r2SCAN+rVV10 gives a freestanding (011)-oriented ZrO<sub>2</sub> thin film 8 cation layers thick, cut from the ferroelectric orthorhombic Pca2_1 phase (in-plane lattice biaxially strained by -3%, c is the polar axis, negative face decorated with H⁺ and positive face with OH⁻, each at 1 per 36 Å²) (remark: not checked against measurements) a σ<sub>xx</sub> of the identically strained bulk (x ∥ 5.12 Å in-plane lattice vector, tensile > 0) of -12.80 GPa, an in-plane normal stress of the equally strained bulk transverse to the 5.12 Å lattice vector (positive in tension) of -10.58 GPa and a σ<sub>12</sub> magnitude for bulk material strained to match the film (axis 1 along the 5.12 Å cell edge, axis 2 in-plane) of 0.00 GPa.